Simulation summary

1. Zn6S5Se (P31m), neutral Zn vacancy (site 2 of 3), 36-atom cell: r2SCAN meta-GGA mean outward displacement of first-shell atoms from the defect site -0.029 Å, displacement d_max of the most displaced host atom 0.070 Å
2. monoclinic InGa₅Se₅S (No. 8), neutral gallium-site vacancy (site 2 of 5), supercell size: 36 atoms: HSE06+D3(BJ) computed width of the largest electronic gap close to EF 1.540 eV, computed energy separation between the highest filled and lowest empty states 0.000 eV
3. hexagonal Ta₂NiAl₃ (No. 194): EAM (force field) (remark: doubtful: it relaxed to a cell whose proportions differ from the given one's by over 8%; without LO-TO splitting) top zone-centre optical mode 448 1/cm
4. monoclinic ordered Hf₀.₇₅Zr₀.₂₅O₂ (No. 6): r2SCAN meta-GGA formation energy -3.8 eV per atom